Computed values

Within PBE0-D3(BJ)//ωB97X-D3(BJ), the gas-phase dissociative electron attachment e⁻ + W(OMe) → W + OCH3⁻ (remark: not checked against measurements; includes a large, rough spin-orbit shift; a ground state's spin is unsure) is found to have a thermodynamic energy threshold E_thr at 0 K of 2.17 eV.
an O vacancy holding one H in amorphous In-Ga-Zn oxide (In:Ga:Zn = 1:3:2) (mean over sites) was studied in r2SCAN + transition-state theory (remark: a learned potential made the glass; not checked against measurements), where its order of magnitude (log10) of the per-second rate of the lowest-barrier hop from H on metal to hydroxyl at 100 °C, charge +1 equals -1.8, its order of magnitude (log10) of the per-second rate of the lowest-barrier hop from H on metal to hydroxyl at 250 °C, charge +1 equals 2.5 and its order of magnitude (log10) of the per-second rate of the lowest-barrier hop from H on metal to hydroxyl at 400 °C, charge +1 equals 4.9.
Ir(Ga) in InGaZnO4 [P2/m] (cation-ordered structure, total magnetic moment 1 μB for q = +3 and 0 μB for q = +2) was studied in r2SCAN (remark: one charge would lose its carrier to a band; such values missed their lab check), where its effective vibrational energy ħΩ of the charge +3 state along the +3/+2 configuration coordinate equals 25 meV, its reorganization energy in charge state +2, from the optimized geometry of charge state +3 equals 0.63 eV, its mean number of phonons emitted (Huang–Rhys factor) on relaxing in charge state +2 from the charge +3 geometry equals 16, its effective vibrational energy ħΩ of the charge +2 state along the +3/+2 configuration coordinate equals 30 meV and its emission linewidth at 0 K for electron capture by the +3 charge state equals 0.42 eV.
(Be, Hf)-codoped AlN in the rocksalt structure (16.7% and 16.7% of cation sites, respectively) (relaxed lattice parameters and positions (zero stress), one Al32Be8Hf8N48 SQS, no configurational averaging) was studied in PBEsol (remark: the same calculation in r2SCAN+rVV10 missed its lab check), where its energy relative to the wurtzite-type (B4) structure equals 149.5 meV per formula unit.